MgZn$_2$Se$_3$ (Pmm2) by SevenNet-0 (machine-learned potential) -> cell volume per atom 24.7 Å3/atom
Ba$_3$CdTa$_2$O$_9$ (P$\bar{3}$m1) by GGA-PBE (remark: doubtful) -> directionally averaged hole effective mass (harmonic mean) 1.373 m_e
ordered WS$_{1.5}$Se$_{0.5}$, sheet by rSCAN (remark: doubtful) -> conduction band minimum below the vacuum level 4.16 eV
ordered Zr$_{0.5}$Hf$_{0.5}$Si (Pmmm), on the lattice of ZrTaSi2 by GGA-PBEsol -> electronic DOS in a window of about ±0.2 eV centered on the Fermi energy 0.443 states/eV per atom, Fermi velocity averaged over the Fermi surface 4.544 10⁵ m/s
InGa$_5$P$_3$As$_3$ (Pm), +2% uniaxial strain along [001] by GGA-PBEsol -> lattice parameter along the a axis 5.552 Å, unit-cell parameter b 3.963 Å, cell parameter along the c axis 12.20 Å, mass density 4.832 g/cm³, mean nearest-neighbour (NN) spacing 2.408 Å, minimum first-shell distance around Ga 2.367 Å
LiGaVS$_4$ (Imma), +1% biaxial strain in the (100) plane by GGA-PBEsol -> cell volume per atom 18.1 Å3/atom
CsInMoS4 (F-43m) by r²SCAN -> formation enthalpy -0.59 eV/atom
Pb$_4$AlRuTa$_2$O$_{12}$ (I4/mmm) by GGA-PBEsol -> formation enthalpy -1.96 eV/atom
Fe2Co3Ag3 (P4mm) by GGA-PBEsol (remark: doubtful) -> electron spin polarization in an energy window around E$_F$ -55.00 %
HfMoTiN$_3$ (Imm2), on the lattice of HfZrTiN3 by GGA-PBE -> electronic DOS in a window of about ±0.2 eV centered on the Fermi energy 0.446 states/eV per atom
Sr$_3$FeV$_2$O$_9$ (P$\bar{3}$m1) by PBE+U -> magnetic moment per atom 0.27 μ_B/atom
CaMgH4 (P4/mmm) by GGA-PBE -> electronic DOS in a window of about ±0.2 eV centered on the Fermi energy 0.049 states/eV per atom, elastic stiffness coefficient c$_{11}$ 85.25 GPa, elastic stiffness coefficient c$_{12}$ 38.45 GPa, elastic stiffness coefficient c$_{13}$ 12.63 GPa, elastic stiffness coefficient c$_{33}$ 125.2 GPa, elastic stiffness coefficient c$_{44}$ -22.30 GPa